Calculated properties

K₂AuAs (Cmcm, #63), +1% (001) biaxial strain by PBEsol (remark: without LO-TO splitting) => highest phonon wavenumber at q = 0 (without LO–TO splitting) 213 cm-1